According to HSE06, Li$_2$RaSiSe$_4$ [I$\bar{4}$2m, No. 121] has a theoretical energy band gap of 3.00 eV.
At the GW (G0W0 from r2SCAN) level, ordered GaTe$_{0.5}$S$_{0.5}$ [R3m, No. 160] (uniaxial [1$\bar{1}$00] strain of -3%) shows a theoretical energy band gap of 1.56 eV.